Pd2Cu2Sn (C2/m, No. 12) by mBEEF (remark: doubtful: it includes the strain energy of another functional's geometry) → ΔEf -0.31 eV per atom
Ba2SrCl6 (Immm, No. 71) by r2SCAN+SOC → ΔEf -2.91 eV per atom
CrGe2 (Pnma, No. 62) by PBEsol → ΔEf -0.07 eV per atom
Mn2VCo6Ge3 (Immm, No. 71) by SevenNet-0 (machine-learned potential) → ΔEf -0.27 eV per atom
RuIn3 (P42/mnm) by PBEsol → ΔEf -0.15 eV per atom
Ba3SrPd2Au (R3m, No. 160) by PBEsol → ΔEf -0.45 eV per atom
HgSb2 (I41/amd, No. 141) by PBEsol → ΔEf 0.08 eV per atom
CoAl3 (P-3m1, No. 164) by HSE06 (remark: doubtful: it includes the strain energy of another functional's geometry) → ΔEf -0.09 eV per atom [experimental value: CoAl3 (phase not stated): formation enthalpy -36.4 kcal/mol (298 K)]
Co3PdNi2 (P3m1) by r2SCAN+rVV10 (remark: doubtful: it includes the strain energy of another functional's geometry) → ΔEf 0.07 eV per atom
Cs3ReO4 (I-42m, No. 121) by PBEsol → ΔEf -1.70 eV per atom
MgCdHgZnS4 (I-4) by MACE-MPA-0 (machine-learned potential) → ΔEf -0.75 eV per atom
Ti5WMn4 (P4/mmm, No. 123) by HSE06 (remark: doubtful: it includes the strain energy of another functional's geometry) → ΔEf 0.51 eV per atom
CdSn3Te4 (Pm-3m, No. 221) by MACE-MPA-0 (machine-learned potential) → ΔEf -0.31 eV per atom
AmOCl (P4/nmm, No. 129) by r2SCAN (remark: doubtful: it includes the strain energy of another functional's geometry) → ΔEf -3.02 eV per atom [experimental value: formation enthalpy -227.6 kcal/mol (298 K)]
MnSn2O2Cl2 (C2/m) by LDA (remark: not the ground state; doubtful: it includes the strain energy of another functional's geometry) → ΔEf -1.36 eV per atom
La2Ni3Pd2Au2 (Fmm2) by LDA (remark: doubtful: it includes the strain energy of another functional's geometry) → ΔEf -0.51 eV per atom
AcCN2F (P21/m, No. 11) by mBEEF (remark: doubtful: it includes the strain energy of another functional's geometry) → ΔEf -1.92 eV per atom
TaW2 (P63/mmc, No. 194) by r2SCAN → ΔEf 0.09 eV per atom
Ba3Ga2Si4 (C2/m, No. 12) by SOGGA (remark: doubtful: it includes the strain energy of another functional's geometry) → ΔEf -0.49 eV per atom
Zr3Au2Al (Fd-3m, No. 227) by PBEsol → ΔEf -0.52 eV per atom
CoNi4 (I4/m, No. 87) by TM (remark: doubtful: it includes the strain energy of another functional's geometry) → ΔEf 0.00 eV per atom
ZrTi3C2S2 (P3m1, No. 156) by PET-OMat-S (machine-learned potential) → ΔEf -1.29 eV per atom
Cr4AgZnTe8 (F-43m, No. 216) by HSE06 (remark: doubtful: it includes the strain energy of another functional's geometry) → ΔEf -0.49 eV per atom
Ti2PtS4Se2 (Cm, No. 8) by LDA (remark: doubtful: it includes the strain energy of another functional's geometry) → ΔEf -1.09 eV per atom
Zr3S2Se4 (R3, No. 146) by r2SCAN+D3(BJ) → ΔEf -1.67 eV per atom
HT-TiPtGe (Pnma, No. 62) by r2SCAN → ΔEf -0.85 eV per atom
MnFe2PdNi2 (P4/mmm, No. 123) by r2SCAN → ΔEf -0.13 eV per atom
VCo2Ni (R-3m) by MACE-MPA-0 (machine-learned potential) → ΔEf -0.18 eV per atom
Pd3C (R-3c, No. 167) by PBEsol → ΔEf 0.13 eV per atom
Ag2Zn4AlGaSe8 (Amm2, No. 38) by optPBE-vdW → ΔEf -0.62 eV per atom
La4Y4Sc (I4/mmm, No. 139) by r2SCAN-L (remark: doubtful: it includes the strain energy of another functional's geometry) → ΔEf 0.05 eV per atom
Mg2Cd4TeSe5 (P1, No. 1) by PBEsol → ΔEf -0.72 eV per atom